DFT results

At the rVV10 level, VZr$_{2}$Se$_{2}$S$_{4}$ (C2/m, No. 12) shows a formation energy from the elements of -1.28 eV atom⁻¹. At the LDA level, HfTaAl (Ima2, No. 46) shows a formation energy from the elements of -0.19 eV atom⁻¹. According to r²SCAN, Ag2ZnSiSSe3 (Cm) has a formation energy from the elements of -0.47 eV atom⁻¹. At the PBEsol level, Ir$_{2}$Ru (Immm, No. 71) shows a DOS within ~0.2 eV of E$_{F}$ of 0.857 states/eV per atom, an average Fermi velocity of 5.964 10⁵ m/s, a polycrystalline shear modulus in the Voigt-Reuss-Hill approximation of 253.1 GPa, an E$_{Hill}$ of 621.0 GPa, a ν$_{H}$ of 0.227 and a longitudinal wave velocity of the polycrystalline aggregate of 6.068 km s⁻¹. At the HISS level, Fe5Ni (P4/mmm) (remark: not the ground state) shows a cell volume per atom of 12.4 Å³ per atom. At the MACE-MPA-0 (machine-learned potential) level, Pb$_{6}$CdSTe$_{6}$ (R3m, No. 160) (biaxial ε$_{∥}$ = +1.5%, (0001) plane) shows a strain energy E$_{s}$ of 2.690 meV per atom and an average in-plane stress (tensile positive) of 0.856 GPa. According to PBEsol, RuRh3 (Pmmm) has a formation energy from the elements of 0.02 eV atom⁻¹. According to r2SCAN+SOC, SrPb$_{5}$Si$_{2}$Cl$_{4}$ (C2/m, No. 12) has a theoretical band gap of 0.00 eV. According to PBEsol, TaPt5 (Cmmm) has a lowest ω$_{opt}$(Γ) (< 0 if imaginary) of 96.16 1/cm. According to SCAN, NiP2 (P21/c) has a DOS within ~0.4 eV of E$_{F}$ of 0.198 states/eV per atom. At the PBE0-1/3 level, Hf3ZrSe8 (P-3m1) (at 1 GPa) shows a theoretical band gap of 1.98 eV. According to evGW0@r2SCAN, KSiO$_{2}$H (Cmcm, No. 63) has a theoretical band gap of 8.39 eV. According to r2SCAN-L, SrMgBr$_{2}$ (R$\bar{3}$m, No. 166) has a theoretical band gap of 0.72 eV. At the BEEF-vdW level, Al$_{5}$N$_{2}$As$_{3}$ (Imm2, No. 44) shows a formation energy from the elements of -0.58 eV atom⁻¹. According to PBEsol, ordered Rb$_{1.25}$Na$_{0.75}$S (Pm, No. 6) (remark: without LO-TO splitting) has a top zone-centre optical mode of 221 1/cm. According to PBEsol, ordered Al$_{0.75}$Ga$_{0.25}$N (P$\bar{4}$3m, No. 215) has a longitudinal wave velocity of the polycrystalline aggregate of 9.381 km s⁻¹, a transverse sound velocity v$_{t}$ of the polycrystalline aggregate of 5.371 km s⁻¹ and a Θ$_{D}$ (elastic) of 806.3 K.